Calculated properties

formula, space group, method, remark, mass density [g/cm^3], expt.
La2TiAu3Ge4, "P-4m2, tetragonal", r2SCAN, -, 9.54, -
calcium titanium oxide, "Cmcm, orthorhombic", r2SCAN, -, 4.04, "CaTiO3 (orthorhombic, Pnma): density = 4.1 g/cm³"
Sc4C, "P-3m1, trigonal", r2SCAN, elastically unstable, 3.03, -
Ba4Nd2Cu2O9, "P-4n2, tetragonal", r2SCAN, -, 6.63, -
NiPdP, "P4/nmm, tetragonal", r2SCAN, elastically unstable, 8.46, -
Hg2TeSe, P-4m2, r2SCAN+rVV10, -, 7.93, -
Sr8GaRh3O16, "I-42m, tetragonal", r2SCAN, -, 5.81, -
NiCuGe, "P4/nmm, tetragonal", r2SCAN, elastically unstable, 8.34, -
BaIrPdIn2, "P4/nmm, tetragonal", r2SCAN, -, 9.16, -
NiPd2, "Immm, orthorhombic", r2SCAN, -, 11, -
zinc tetraphosphide, "P41212, tetragonal", r2SCAN, -, 3.43, -
Bi2WO6, Pca21, r2SCAN, -, 9.28, density = 9.5 g/cm³